First-principles data

Cs2SrPbSn3 (space group Pmn21) was studied in r²SCAN, where its total magnetic moment per atom equals 0.00 μB per atom.
AlCu₄K₄F₁₅ (space group P2₁/m) was studied in r²SCAN, where its total magnetic moment per atom equals 0.00 μB per atom.
Within r²SCAN, NaLiFe2Cl6 (space group Pmn21) is found to have a total magnetic moment per atom of 0.00 μB per atom.
Os₂NdB₂ (space group Fddd) was studied in PBE (remark: 4f moments left out), where its total magnetic moment per atom equals 0.00 μB per atom.